[r²SCAN] monoclinic Al₂Pd₆Ti [No. 12]: average Bader volume per Ti atom = 9.4 Å^3, average Bader volume per Pd atom = 18.2 Å^3, average Bader volume per Al atom = 7.2 Å^3
[r²SCAN+rVV10] monoclinic OsBr₆F₂ [No. 14]: average Bader volume per Os atom = 14.2 Å^3, average Bader volume per Br atom = 31.8 Å^3, average Bader volume per F atom = 16.0 Å^3